Ge3As2Te6 [Cm, No. 8] | rev-vdW-DF2 | mass density 5.99 g/cm³ | energy above the convex hull of competing phases 22 meV per atom; vs measured: Ge3As2Te6 (trigonal, R-3m): density 6.29 g/cm³ (X-ray density)
MgBe10C4N2 [R-3m, No. 166], neutral nitrogen-site vacancy, N-rich chemical potentials | r2SCAN meta-GGA | formation energy 6.02 eV